Task: estimate the r2SCAN+D3(BJ) result for monoclinic Si4C (Cm) ((0001) plane strained biaxially by +0.5%).
Answer: DOS near E_F (about ±0.2 eV) 0.083 states/eV per atom

Task: estimate the optB88-vdW result for rhombohedral MgY4ScRu2 (R-3m).
Answer: DOS near E_F (about ±0.2 eV) 1.027 states/eV per atom

Task: estimate the PBE result for cubic perovskite KBiO3 (Pm-3m).
Answer: DOS near E_F (about ±0.2 eV) 0.432 states/eV per atom, G_Hill 64.75 GPa, Hill-averaged Young's modulus 154.0 GPa, elastic stiffness coefficient c11 214.8 GPa, elastic stiffness coefficient c12 16.60 GPa and elastic stiffness coefficient c44 48.39 GPa

Task: estimate the rSCAN result for an isolated sheet of FeCoO4.
Answer: DOS near E_F (about ±0.2 eV) 0.292 states/eV per atom, degree of spin polarisation around E_F -99.06 % and maximum atom-resolved spin moment 2.361 μB

Task: estimate the PBE result for hexagonal TaInS2 (P6_3/mmc).
Answer: DOS near E_F (about ±0.2 eV) 0.396 states/eV per atom

Task: estimate the r2SCAN result for tetragonal LiSi2 (I4/mcm).
Answer: DOS near E_F (about ±0.2 eV) 0.317 states/eV per atom

Q: What does LDA give for hexagonal HfReS2Se2 (P-6m2)?
A: The DOS near E_F (about ±0.2 eV) is 0.440 states/eV per atom.

Q: What does PBE+D3(BJ) give for hexagonal MoReS2Se2 (P-6m2)?
A: The DOS near E_F (about ±0.2 eV) is 0.454 states/eV per atom, the degree of spin polarisation around E_F is 13.67 % and the maximum atom-resolved spin moment is 0.409 μB.